Computed values

Task: estimate the r2SCAN result for LaScSe3 in Pnma, No. 62 (remark: without LO-TO splitting).
Answer: top zone-centre optical mode 267 1/cm

Task: estimate the PBEsol+D3(BJ) result for Bi2O2BrI in P4mm, No. 99 (remark: doubtful: it relaxed to a cell whose proportions differ from the given one's by over 8%).
Answer: B0 56 GPa

Task: estimate the vdW-DF2 result for HfTiNiW3 in R3m (remark: doubtful: it includes the strain energy of another functional's geometry).
Answer: formation energy 0.02 eV atom⁻¹

Task: estimate the PBEsol result for SiC in Imm2.
Answer: maximum first-shell bond length around silicon 1.926 angstrom